Computed values

Q: What does PBEsol on r2SCAN+rVV10 geometries give for perovskite SrTiO3 with 1 Y for Ti and 1 interstitial H in 4 formula units (lowest arrangement found, stress-free, space group P1, pseudocubic axes a ≤ b ≤ c) (remark: this method missed its lab check)?
A: The optical permittivity along a is 5.33, the optical permittivity along b is 4.89 and the optical permittivity along c is 4.89.

Task: estimate the HSE06 on r2SCAN geometries result for an In atom (bonded to 6 O at 2.07 to 2.34 Å) in amorphous InGaZnO4 (non-defective cell, melt-quench realization 2) (remark: such values missed their lab check, which had only other elements; a learned potential made the glass).
Answer: quadrupole coupling C_Q of ¹¹⁵In 204 MHz

Task: estimate the DD-PBE0 on HSE06 geometries result for the platinum interstitial (Pt_i) in alpha-quartz SiO2 (No. 154) (charge -1, spin 1/2, about C1 symmetry, nucleus: Si with 4 O at 1.66 to 1.86 Å and 1 Pt at 2.20 Å, 2.2 Å from the atom with the most spin) (remark: this charge is never the stable one).
Answer: net spin on the atom (in its Voronoi cell) 0.062 electrons

Task: estimate the r2SCAN+rVV10 result for the reaction Si-CH3 + HCl → Si-Cl + CH4 of one molecule with one Si-CH3 bond in hydrogenated amorphous silicon carbonitride (a-SiCN:H, 39 at.% H, Si36N22C28H54 cell) (single representative site before gas exposure, Si-C length 1.86 Å, attacked Si coordination 2 N + 2 C, leaving C coordination 3 H + 1 Si, angles at C of 110, 110 and 113 deg to the bond) (remark: the glass is a bond-switching model).
Answer: Bader charge of the attacked Si 2.97 e and Bader charge of the leaving C -0.70 e

Task: estimate the LC-ωPBE-D3(BJ)/SMD//B3LYP-D4 result for the aqueous cleavage of the Ge-O bond of Ge(OH)3-OSi(OH)3 (a cluster model of SiGe's oxide) by F⁻ (3 further explicit waters, etchant at 1 mol/L, associative path) (remark: this method missed its lab check; the change with temperature is unreliable).
Answer: log10 of the Eyring rate per bond in s⁻¹ (80 °C, 1 mol/L of etchant) 2.0

Task: estimate the rev-vdW-DF2 on r2SCAN+rVV10 geometries result for the reaction P=O + NH3 → P(NH2)-OH of one molecule with one P=O bond in B- and P-doped silica glass with B:P:Si = 3:2:14 (simulated as Si28B6P4O75) (at one 1.46 Å bond picked for a low product, with the attacked P bonded to 4 O, and the double bond's O to 1 P) (remark: barely checked against measurements; the glass is a bond-switching model; other bonds change too; probably about 0.2 eV too low, to judge by coupled cluster on molecules; includes the molecule's move from another atom, where it may react more easily).
Answer: activation barrier (from the molecule's lowest state beside the bond) 3.37 eV

Q: What does DFT-r2SCAN give for Sn at the Σ9 (221)[1-10] symmetric tilt grain boundary in fcc Au (one solute atom per 0.77 nm²) (remark: this method missed its lab check)?
A: The segregation energy from a substitutional site in bulk Au (negative if bound) (most stable site) is -0.35 eV.

Task: estimate the DFT-r2SCAN result for an In atom (neighbours O at 2.00, 2.05 and 2.14 Å; H at 1.71 Å; nearest metal In at 3.19 Å; 1.71 Å from the defect) at interstitial H (charge -1; as H on metal; nearest metals In at 1.7 Å, In at 2.0 Å, Ga at 3.2 Å, Ga at 3.5 Å and In at 3.5 Å) in a-InGaO (In:Ga = 1:1) (remark: not checked against measurements; a learned potential made the glass; usually not the lowest form at this charge; includes a lasting rearrangement of the glass; without the cell's charged background, about 0.2 eV higher per unit of positive charge; with the core hole its sign may differ).
Answer: initial-state In 1s binding-energy shift (relative to its element's mean in the defect-free film) 0.08 eV and initial-state In 1s binding-energy shift (relative to the same atom without the defect) 0.57 eV